EtSH adsorbed on bare hexagonal La2O3(0001), intact molecule, surface coverage 0.83 nm^-2 / r2SCAN+rVV10 (remark: at best metastable, as a reacted form is lower in r2SCAN+rVV10) / net Bader charge on the adsorbate: 0.01 e / vacuum level shift on adsorption: -0.23 eV
bare Cu(111) slab, bis(ethylcyclopentadienyl)ruthenium adsorbed on a full inhibitor layer of benzenethiol (bound by PhSH → C6H5S* + ½ H2; 5.4 per nm²), less one molecule per cell,, 1.48 nm² surface unit cell, gas-phase pressure of 10 Pa / transition-state theory on rev-vdW-DF2//r2SCAN+rVV10 (remark: not checked against measurements; with estimated vibrations) / log10 of the equilibrium fractional coverage by the intact molecule, ignoring reactions (250 °C): -10.2
AlMe2Cl adsorbed on bare ZrN(100), coverage 0.73 per nm², intact / rev-vdW-DF2 / shortest bond from adsorbate Al to surface N: 1.92 Å
baddeleyite-type HfO2, O-site Se (SeO), O site with 3 Hf ligands, mean bond length 2.08 Å, net spin moment 1 μB when the charge is +1 and 0 μB when it is 0 / r2SCAN (remark: it has rearranged away from the named sites; one charge is never the lowest (negative U); such energies were too low in their lab check) / vertical emission energy if radiative (electron capture at charge +1): 2.19 eV / vertical photoionization energy (electron release from charge 0): 4.18 eV
amorphous Si3N4 with 4.3 NH2 and 4.3 NH per nm², H2 adsorbed on a full inhibitor layer of acetic acid (bound by AcOH + NH2* → C2H3O2* + NH3; 4.3 per nm²), 1.16 nm² cell / transition-state theory on rev-vdW-DF2//r2SCAN+rVV10 (remark: r2SCAN+rVV10 missed its lab check on layers' densities and losses; one patch of a glass that a learned potential made; the slab has a lower form) / Arrhenius activation energy of molecular desorption (250 °C): 0.00 eV / log10 of the rate constant of molecular desorption in s⁻¹ (150 °C): 12.6 / log10 of the rate constant of molecular desorption in s⁻¹ (250 °C): 12.6 / log10 of the rate constant of molecular desorption in s⁻¹ (350 °C): 12.6 / log10 of the rate constant of molecular desorption in s⁻¹ (450 °C): 12.6
bare CoSi2(111), ending in a Si-Co-Si trilayer, O atom (bonded to C; O-C 1.14 Å) of intact adsorbed CoCp(CO)2, coverage 0.91 per nm² / r2SCAN+rVV10 (remark: partly dissociated, with a bond stretched by over 18%) / height above the adsorbate-free surface's top heavy atom: 2.8 Å
gas-phase Mo(CO)2(PF3) fragmentation yielding Mo(CO)2 and PF3 / r2SCAN-D4//ωB97X-D3(BJ) (remark: not checked against measurements; a ground state's spin is unsure) / bond dissociation energy at 0 K: 2.53 eV
polar AbA BcB configuration of parallel bilayer MoSe2, anions in capital letters, lowest plane first, gate-doped equally from both sides, carrier distribution at 300 K, atoms not allowed to move / LDA (remark: not checked against measurements; rough if the carriers fill a light pocket) / Fermi level minus the valence band maximum with 3×10¹³ holes per cm²: -47 meV / Fermi level minus the valence band maximum with 1×10¹³ holes per cm²: 4 meV / Fermi level minus the valence band maximum with 0.3×10¹³ holes per cm²: 41 meV / Fermi level minus the conduction band minimum with 0.3×10¹³ electrons per cm²: -68 meV / Fermi level minus the conduction band minimum with 1×10¹³ electrons per cm²: -35 meV / Fermi level minus the conduction band minimum with 3×10¹³ electrons per cm²: 0 meV
Si, Pt-H pair (Pt(Si)–H(i)), charge 0, spin 1/2, about Cs symmetry, nucleus: Pt with 1 H at 1.62 Å and 4 Si at 2.37 to 2.38 Å, part of the defect and with the most spin / HSE06 (remark: transition-metal guests' couplings missed their lab check; much of the isotropic part may be the PAW potential's error; the orbital term is left out, and may be large) / isotropic ¹⁹⁵Pt hyperfine coupling a: -266 MHz
Mo(110) (clean surface), surface Mo atom (bonded to 10 Mo, and to 2 C of the adsorbate; level with the adsorbate-free surface's top heavy atom) beside intact adsorbed W(CO)6, θ = 0.89 nm⁻² / PBEsol ΔSCF on r2SCAN+rVV10 geometries (remark: its lab check passed, but had no case like this; partly dissociated, with a bond stretched by over 18%) / core-level Mo 3d5/2 binding energy (from the Fermi level, calibrated to one measured line): 227.58 eV / core-level Mo 3d5/2 binding-energy shift (relative to the substrate's own line): -0.32 eV
InGaZnO4 in the amorphous state, O atom (neighbours Zn at 1.87 Å (which has 4 O), Zn at 1.87 Å (3 O), In at 2.05 Å (5 O); 2.54 Å from the defect) at an O vacancy (charge +2; the missing O was bonded to 1 In, 1 Ga and 1 Zn; nearest metals In at 2.1 Å, Zn at 2.2 Å, Ga at 2.4 Å, Zn at 2.9 Å and Zn at 3.0 Å) / r2SCAN with a full core hole (remark: such values missed their lab check; a learned potential made the glass) / shift of the onset of the O K-edge absorption (relative to the same atom without the defect): -0.06 eV / shift of the centroid of the O K-edge absorption (relative to the same atom without the defect): 0.00 eV
a-SiO2 (4.1 Si-CH3/nm²), etch step (*O)3Si(CH3) + HCl(g) → (*O)2SiCl(CH3) + *OH (HCl breaking the Si-O back bond), initial coordination shell of the reacting Si: 3 O at 1.62, 1.64 and 1.67 Å plus 1 C at 1.85 Å, scissile bond 1.62 Å, supercell area 1.45 nm² / r2SCAN+rVV10 (remark: one patch of a glass that a learned potential made; one site of one small amorphous model; the saddle covers only part of the step; charges from the smooth valence density) / total Bader charge of the atoms that came from the gas (at the transition state): -0.10 e
L21 Ni2VAl, relaxed using the r2SCAN functional / r2SCAN + Boltzmann transport with a constant mean free path (remark: this method missed its lab check; the lattice has imaginary phonons at 295 K in one or more functionals) / ordinary weak-field Hall coefficient at 295 K (negative if electron-like): 2.29 ×10⁻¹⁰ m³/C
gas-phase dissociative ionization e⁻ + MoF5(NHMe) → MoF5⁺ + NHMe + 2 e⁻ / B2GP-PLYP-D3(BJ)//ωB97X-D3(BJ) (remark: not checked against measurements) / thermochemical threshold energy at 0 K: 12.39 eV
Au (Fm-3m), isolated 1.17 nm thick (110) slab, conduction along [001] at 300 K, 8 atomic planes thick / RPBE on rescaled r2SCAN geometries (remark: not checked against measurements) / ballistic conductance per width: 10.8 G₀/nm / ballistic conductance per cross-sectional area: 0.702 ×10¹⁵ S/m² / ratio to the bulk's ballistic conductance per area: 0.837 / ratio to the bulk's conductivity (at the same constant relaxation time): 0.704
second intermediate in the aqueous cleavage of the Si-O bond of Si(OH)2-O in the ring Si(OH)2O(Si(OH)2O) (a cluster model of strained SiO2) by H3PO4, 3 further explicit waters, etchant at 1 mol/L, associative path; at this point: adduct / ωB97M-V/SMD//B3LYP-D4 / Si-O Wiberg bond order (bond to the leaving group): 0.49 / intrinsic atomic orbital charge on the central Si: 1.88 e / intrinsic atomic orbital charge on the leaving O: -1.03 e
the gas-phase reaction SnEt4 + HF → SnEt3F + C2H6 / r2SCAN-D4//PBE0-D3(BJ) (remark: not checked against measurements; the barrier from the reactants' complex may be much higher) / activation enthalpy at 298 K (one step, from separated reactants): 57.4 kJ/mol
gas-phase DEA reaction SiH3(NSi2H6) + e⁻ → SiH2(NSi2H6) + H⁻ / CCSD(T)//ωB97X-D3(BJ) (remark: not checked against measurements) / thermochemical threshold energy at 0 K: 3.16 eV
interstitial H in amorphous In-Ga-Zn-O with an In:Ga:Zn atomic ratio of 1:2:1, mean over samples, EF = E_CBM, vs. ½H2 / DD-PBE0 (remark: a learned potential made the glass; the activation energy is too high, to judge by measurements) / lowest formation energy plus long-range migration barrier (charge +1): 0.95 eV
CH3CH2NHCH3 adsorbed on Ru(0001) / detailed balance with unit sticking on optB88-vdW//rev-vdW-DF2 (remark: the same calculation in rev-vdW-DF2 missed its lab check on binding energies) / log10 of the desorption rate constant in s⁻¹ (200 °C): 2.5 / log10 of the desorption rate constant in s⁻¹ (300 °C): 5.1 / log10 of the desorption rate constant in s⁻¹ (400 °C): 6.9
transfer of one CH3CH(CH2)CH3 ligand from adsorbed Rh(CH3CH(CH2)CH3)(PF3)2 onto the Al/Rh-terminated RhAl(110) surface to leave adsorbed Rh(PF3)2 / r2SCAN+rVV10//rev-vdW-DF2 (remark: the same calculation in rev-vdW-DF2 missed its lab check) / activation barrier from the adsorbed reactant: 0.39 eV
In2O3 in the amorphous state, O atom (bonded to 4 In; 3.52 Å from the defect) at interstitial H (charge +1; as a hydroxyl; nearest metals In at 2.6 Å, In at 2.6 Å, In at 2.9 Å, In at 3.0 Å and In at 3.2 Å) / r2SCAN (remark: such values missed their lab check; a learned potential made the glass) / quadrupole coupling C_Q of ¹⁷O: 2.90 MHz / field-gradient asymmetry η: 0.20
bulk wurtzite Al0.67Sc0.33N, ordered alloy with zigzag chains of the rarer cation, at -2% biaxial strain in its (0001) plane / r2SCAN+rVV10 (remark: not checked against measurements) / calculated band gap: 3.5 eV
elementary step SiClOCH(CH3)2* + * → SiOCH(CH3)2* + Cl* on C54-TiSi2(111) with Si termination / optB88-vdW//rev-vdW-DF2 (remark: not checked against measurements) / reaction energy (each species adsorbed separately): 0.39 eV